DFT results

Q: What does GGA-PBEsol give for Pb4HfZrSn2O12 (Amm2) (ε_biax = +1% in the (100) plane, all other strains zero) (remark: doubtful)?
A: The mean electron effective mass is 0.47 electron masses.

Q: What does GGA-PBE give for VNi4As2 (P42/mnm)?
A: The formation energy is -0.2 eV per atom.